DFT results

| Formula | System | Method | ¹¹⁵In nuclear quadrupole coupling constant [MHz] | Atomic spin population (Voronoi partitioning) [electrons] |
|---|---|---|---|---|
| c-In2O3 | point defect Ni_In, charge -1, spin 1, on the In site with 6 O at a mean 2.18 Å, about S6 symmetry, nucleus: In with 6 O at 2.17 to 2.19 Å, 5.08 Å from the atom with the most spin, mean of 6 alike | DD-PBE0 on HSE06 geometries | 152 | 0.000 |